{"formula": "tantalum vanadium oxide Ta2VO6", "sg": "P4_2/mnm, tetragonal", "case": "Sn_{V}, 1 in every 4 substituted", "xc": "HSE", "remark": "not the ground state; doubtful: it includes the strain energy of another functional's geometry", "energy of substitution [eV]": 4.91}
{"formula": "Na2PtS2", "sg": "Immm", "xc": "PET-OMat-S+D3(BJ) (machine-learned potential)", "minimum optical phonon frequency ω_min at the Γ point (imaginary modes negative) [1/cm]": 90.12}
{"formula": "Mn3FeB4", "sg": "Pc", "xc": "GGA-PBEsol", "enthalpy of formation [eV/atom]": -0.52}
{"formula": "Sr4In2Ga", "sg": "R-3m", "case": "(10-11) surface, 4.8 Å film", "xc": "r²SCAN", "work function [eV]": 2.37}